Simulation summary

compound  space group  functional  result
In8Sb2AsP3  Pm  r²SCAN  DOS within ~0.4 eV of EF 0.320 states/eV per atom; Hill shear modulus 26.42 GPa; E_Hill 68.74 GPa; VRH Poisson's ratio 0.301; longitudinal sound velocity vl (polycrystalline) 3.790 km/s; transverse wave speed cT in a polycrystalline solid 2.023 km/s
RhNiMnTa  I-4m2, no. 119  r²SCAN  DOS within ~0.4 eV of EF 0.714 states/eV per atom; highest spin moment of any atom 3.254 μB